Computed values

[TASK] Al3InGa6P10 (P1, #1): calculated band gap = 2.45 eV
[vdW-DF] IrCu (C2/m): calculated band gap = 0.00 eV
[HSE06+D3] La3ScH4I8 (Imm2, #44): calculated band gap = 3.41 eV
[HSE06] YNi4As2 (P42/mnm), (001) surface, 5.6 Å film: calculated band gap = 0.00 eV
[HSE06] AgGaOS (001) surface (P2_1/c, #14), 8.7 Å film: calculated band gap = 2.90 eV
[HSE06] LaFe2PN (Cmcm), (100) surface, 3.7 Å film: calculated band gap = 0.00 eV
[r2SCAN] ordered Ba0.75Sr0.25 (11-20) surface (P-6m2, #187), 8.6 Å film: calculated band gap = 0.00 eV
[HSE06] Sr2CuO2Br (11-20) surface (R-3m, #166), 4.0 Å film: calculated band gap = 2.87 eV
[ωB97X] CaPbMoO5 (Imm2, #44): calculated band gap = 7.99 eV
[HSE06] PdPtGe (100) surface (I-4m2, #119), 7.9 Å film: calculated band gap = 0.00 eV
[r2SCAN] Sc6SiSe3S2 (010) surface (C2/m, #12), 11.2 Å film: calculated band gap = 0.00 eV
[HSE12s] ScHf5C6 (010) surface (C2/m, #12), 9.8 Å film: calculated band gap = 0.00 eV
[HSE06] LiN3 (11-20) surface (R-3m, #166), 6.5 Å film: calculated band gap = 5.50 eV
[vdW-DF3-opt2] Hf4VC5 (001) surface (I4/mmm, #139), 11.2 Å film: calculated band gap = 0.00 eV
[LDA] PtPd5GeSi2 (010) surface (Amm2, #38), 11.2 Å film: calculated band gap = 0.00 eV
[HSE06] Rb2AgCoCl6 (10-10) surface (P-3m1, #164), 11.8 Å film: calculated band gap = 2.72 eV